Calculations on a sheet of 2H-SnS2 (P-3m1) (4 layers) with HSE06@PBE yield an ionisation energy of 7.2 eV. As measured, SnS2 (P-3m1) has an ionisation energy of 6.44 eV (single crystal, 300 K, slight surface contamination, possible band bending, XPS).
With PBE+D3(BJ), we obtain for the (11-20) surface of GaAl3PAs3 (R3m) (6.0 Å film) an ionisation energy of 5.2 eV.
Calculations on As1 In2 Sb1 (P3m1) with GGA-PBE yield a volume per atom of 33 Å³ per atom.
With PBE+D3(BJ), we obtain for the S1 Se1 Zn2 (11-20) surface (P3m1) (3.9 Å film) a calculated band gap of 3.4 eV.